## orthorhombic SiCN₂ (Pmn2₁)
DFT-PBEsol results
direction-averaged hole mass mh (harmonic mean): 0.544 m0
arithmetic mean of the Voigt and Reuss shear moduli: 140.0 GPa
VRH Young's modulus: 341.6 GPa
ω_max(Γ) of the simulation cell: 1159 cm⁻¹
mixing energy relative to CN and SiN in the Pnnm structure: 251.6 meV atom⁻¹
Hill-averaged Poisson ratio: 0.220

## monoclinic CSi₂ (C2/m)
DFT-PBEsol results
electronic DOS in a window of about ±0.2 eV centered on the Fermi energy: 0.216 states/eV per atom

## cubic TaMoW₂ (Fm3̄m)
DFT-PBEsol results
room-temperature resistivity: 5.0 μΩ cm

## In3AlSb2As2 (R3m), +1.2% biaxial strain in the (0001) plane
hybrid DFT (HSE06) results
electronic DOS in a window of about ±0.2 eV centered on the Fermi energy: 0.023 states/eV per atom
strain energy per atom: 2.871 meV atom⁻¹
mean in-plane stress σ∥ (positive = tensile): 1.250 GPa

## tetragonal RbZn₂AlS₄ (I4̄2m)
DFT-PBEsol results
bulk modulus: 49 GPa

## tetragonal Hf₄WCr (P4/mmm)
hybrid DFT (HSE06) results
ΔHf: 0.22 eV per atom

## CaAuAl (P-62m)
DFT (r2SCAN) results
ΔHf: -0.70 eV per atom

## orthorhombic MoGeSi (Imm2), in the unit cell of TiGeSi
DFT (LDA) results
theoretical electronic band gap: 0.00 eV

## tetragonal MgMnP (P4/nmm)
WC results
total magnetic moment per atom: 0.70 μB/atom

## orthorhombic ScTi₂N₃ (Immm)
PET-MAD-S 1.6 (machine-learned potential) results
remark: without LO-TO splitting
ω_max(Γ): 587 cm⁻¹

## tetragonal Ta₃MnRh₄ (I4/mmm)
HSE12s results
electronic DOS in a window of about ±0.2 eV centered on the Fermi energy: 0.543 states/eV per atom
spin polarization P close to the Fermi level: -6.71 %
highest spin moment of any atom: 4.438 μB

## trigonal LiAlSe₂ (P3̄m1)
DFT-PBEsol results
mean atomic volume: 18.3 Å3/atom